crystal, space group, case, functional, result
AgInCl₄, C2/m, -, PBE+D3(BJ), calculated smallest direct gap 1.865 eV
ordered Ga₀.₅Al₀.₅As, P3m1, -1.6% (0001) biaxial strain, PET-OMat-S (machine-learned potential), "energy relative to the unstrained cell 5.865 meV/atom; mean in-plane stress, positive in tension -2.545 GPa"